Computed values

TiTa2W3 [P2/m]; HSE; density of states within about 0.2 eV of the Fermi level 0.628 states/eV per atom
In₄NAs₃ [P3m1, #156], at 6 GPa; GGA-PBEsol; density of states within about 0.2 eV of the Fermi level 0.100 states/eV per atom
SiSe2F5 [C2/m], +1.5% shear strain between [100] and [010]; v2-sregTM; density of states within about 0.2 eV of the Fermi level 0.116 states/eV per atom
Al₄N₂PSb [Cm, #8]; HSE; density of states within about 0.2 eV of the Fermi level 0.163 states/eV per atom